Simulation summary

HSE06 predicts that monoclinic YPuO₅ [No. 15] has a theoretical least direct gap of 3.02 eV.
HSE06 predicts that Ag2Hg2Te3O12 [P21/c] has a theoretical least direct gap of 1.60 eV, a theoretical band gap with spin-orbit coupling of 1.55 eV and a theoretical least direct gap with spin-orbit coupling of 1.55 eV.
HSE06 gives monoclinic MgMnV₄O₁₂ [No. 5] a theoretical least direct gap of 2.87 eV.
HSE06 predicts that Ca2Mg2GeSi [P4mm] has a theoretical least direct gap of 0.50 eV, a theoretical band gap with spin-orbit coupling of 0.45 eV and a theoretical least direct gap with spin-orbit coupling of 0.45 eV.